PbTiO2S (space group P4/mmm, tetragonal), using the PbHfO2S cell parameters; r2SCAN meta-GGA; calculated smallest direct gap 0.798 eV
MgLa4P4O (space group P-43m, cubic), using the MgY4P4O cell parameters; HSE03; calculated smallest direct gap 0.176 eV
NaSbSeTe, sheet, +1.2% uniaxial strain along a shortest lattice vector; HSEsol; calculated smallest direct gap 0.501 eV
SnSSe (space group Cc, monoclinic), uniaxial strain ∥ [010]: +1.6%, transverse dimensions constant; GGA-PBE; calculated smallest direct gap 1.673 eV
MoSeTe, two-dimensional structure; rVV10; calculated smallest direct gap 1.167 eV
tetragonal PbTiO3, -0.75% [110] uniaxial strain; GGA-PBEsol; calculated smallest direct gap 2.687 eV
GaAlN2 (space group P3m1), +1.5% biaxial strain in the (0001) plane; GGA-PBE; calculated smallest direct gap 2.751 eV
Li4SiGeO6 (space group Cm), +1.2% uniaxial strain along [001]; GLLB-SC; calculated smallest direct gap 7.598 eV